Calculated properties

Compound, Case, Method, Remark, Result
amorphous Al₂O₃ with 7.2 OH per 100 Å² of surface, "reaction O-H* + HfI4 → O-HfI3* + HI, A = 1.11 nm², P = 10 Pa", transition-state theory on optB88-vdW//r2SCAN+rVV10, r2SCAN+rVV10 missed its lab check on sticking probabilities; a higher saddle may lie on the way; a lower path may exist; one patch of a glass that a learned potential made; other bonds change too; the slab has a lower form, log10(k_rev/s⁻¹) at 250 °C 11.7; log10 γ (γ = reaction probability per collision) at 250 °C 0.0
Rh at an W site in a-W₃₉Si₂₃N₃₈, mean value over the sites sampled, r2SCAN, not checked against measurements; a learned potential made the glass, substitution energy relative to bulk Rh and bulk W -0.54 eV